## hexagonal intermetallic CaPd₄Al₆ [P6̄m2], neutral palladium antisite on the aluminum site (12-fold site), 33-atom cell
HISS results
density of states N(E) averaged over approximately E_F ± 0.4 eV: 0.304 states/eV per atom

## orthorhombic Ca₂NbNi₃As₄ (calcium niobium nickel arsenide) [C222], phosphorus on the arsenic site (site 3 of 3), 1 in 12
r2SCAN meta-GGA results
substitution energy E_sub: -0.39 eV